Computed values

Task: estimate the r²SCAN+rVV10 result for a Pt dopant on an Au site in Au₃Ni₂Ti₃ [No. 189] (sublattice concentration 1/9).
Answer: ΔE_sub -0.93 eV

Q: What does LDA give for AgBa₂CuSc₂Se₆ [No. 6] (remark: doubtful: it includes the strain energy of another functional's geometry)?
A: The enthalpy of mixing ΔH_mix from the P21/m end members BaScCuSe₃ and BaScAgSe₃ is 9.748 meV per atom.

Q: What does r²SCAN give for a Cd dopant on a Cu site in CuHfMgNi [No. 216] (sublattice concentration 1/8)?
A: The a-axis lattice constant is 6.266 Å, the average nearest-neighbor distance at the 8-coordinate dopant site is 2.801 Å and the change in cell volume per atom is 1.874 %.

Task: estimate the PBEsol result for a Cd dopant on an Au site (next to 4 Ag, 2 Au and 6 Zn) in Ag₂Au₅Zn₅ [No. 12] (sublattice concentration 1/15).
Answer: N(E) within ~0.4 eV of EF 0.271 states/eV per atom

Task: estimate the HISS result for an Al dopant on a Fe site in CaFeMnSi₂ [No. 119] (sublattice concentration 1/5).
Answer: N(E) within ~0.4 eV of EF 0.312 states/eV per atom, spin polarization near EF -10.22 %, cell spin magnetic moment 29.5 μ_B and largest single-site spin moment (m_max) 3.929 μ_B

Q: What does r²SCAN give for a neutral H interstitial in CsHSe [R3m] (36-atom cell, from the pure elements)?
A: The formation energy is 1.31 eV.

Task: estimate the OFR2 result for a neutral vacant Zn site in Al₃La₂Zn₂ [No. 11] (28-atom cell, chemical potentials of the pure elements) (remark: doubtful: it includes the strain energy of another functional's geometry).
Answer: formation energy 1.40 eV

Task: estimate the r²SCAN result for ErO₁₈Y₁₁ [No. 157] (remark: doubtful).
Answer: theoretical largest gap near EF 1.693 eV

Q: What does PBEsol give for Mg₃S₂Se [No. 71]?
A: The cell volume per atom is 18.3 Å³/atom.

Q: What does PBEsol+D3 give for Bi substituting for Se (site 3 of 4) in In3GaSe4 [R3m] (1 in 16) (remark: doubtful: it includes the strain energy of another functional's geometry)?
A: The ΔE_sub is 1.69 eV.

Q: What does HSE06 give for the (110) surface of Rb4Hg2O [C2/m] (12.3 Å film)?
A: The work function Φ is 1.85 eV.

Q: What does rVV10 give for an In dopant on a Ta site in 3R-Se₂Ta [No. 160] (dopant: In, 25%)?
A: The N(E) within ~0.4 eV of EF is 0.305 states/eV per atom.

Q: What does SevenNet-0 (machine-learned potential) give for a neutral vacant Sb site in Sb₃Sr₄ [No. 220] (Sr-rich limit, 28-atom supercell)?
A: The formation energy is -1.27 eV.

Task: estimate the PBEsol result for Hf₂N₆Ti₃V [No. 6].
Answer: N(E) within ~0.4 eV of EF 0.476 states/eV per atom, spin polarization near EF 13.04 % and largest single-site spin moment (m_max) 0.751 μ_B

Task: estimate the HSE06 result for the (100) surface plane of BeTe₄Zn₃ [No. 121] (6.0 Å thick film).
Answer: electron affinity (EA) 4.33 eV

Task: estimate the SevenNet-0 (machine-learned potential) result for CoNi2Sn4 [C2/m].
Answer: bulk modulus 107 GPa

Task: estimate the r²SCAN+rVV10 result for a neutral vacant Pb site in a sheet of F₄In₂Pb (28-atom cell, chemical potentials of the pure elements) (remark: doubtful).
Answer: formation energy 2.99 eV

Q: What does HSE06 give for ordered Cd₀.₂₅Hg₀.₇₅S₀.₅Te₀.₂₅Se₀.₂₅ [No. 38]?
A: The cell volume per atom is 29.0 Å³/atom.

Task: estimate the r²SCAN result for the (100) surface of Ac4CoCl5 [Immm] (4.0 Å film).
Answer: surface energy 0.51 J/m2

Task: estimate the AM05 result for a Cd dopant on an Ag site (site 2 of 2) in Ag₂AuGeSe₄ [No. 82] (sublattice concentration 1/8) (remark: doubtful: it includes the strain energy of another functional's geometry).
Answer: ΔE_sub -1.06 eV

Q: What does r²SCAN give for the (010) surface plane of Na₂O₃U [No. 12] (15.3 Å thick film)?
A: The largest single-site spin moment (m_max) is 1.673 μ_B.

Task: estimate the HSE06 result for the (11-20) surface of TaNb3C2N2 [P-6m2] (4.5 Å film) (remark: doubtful: it includes the strain energy of another functional's geometry).
Answer: surface energy 3.12 J/m2

Q: What does PBEsol+DMFT give for ordered TiAuAl₀.₅In₀.₅ [No. 38]?
A: The largest long-lived d-shell local moment in the paramagnetic state is 0.480 μ_B, the max. instantaneous d moment is 1.738 μ_B and the mass enhancement m*/m is 1.388.

Task: estimate the r²SCAN result for C₂GeV₄Zn [No. 187].
Answer: a-axis lattice constant 2.951 Å, c-axis lattice parameter 12.53 Å, D_calc 6.428 g/cm^3, average nearest-neighbor distance ⟨dNN⟩ 2.174 Å and closest atom–atom distance 1.996 Å